According to DFT-r2SCAN, a slab cut parallel to the (100) plane of SrMnRhGe₂ (about 8 Å thick) has a workfunction of 3.74 eV. According to DFT-r2SCAN, the Ta₃Mo₂Rh (101) surface in P4/mmm (9.1 Å film) has a workfunction of 3.57 eV. According to DFT-r2SCAN, the Sr₃Cr₂O₈ (100) surface in C2 (12.9 Å film) has a workfunction of 3.34 eV. According to HISS, the ZrNb₃C₃ (112̄0) surface in R3m (7.9 Å film) has a workfunction of 3.33 eV.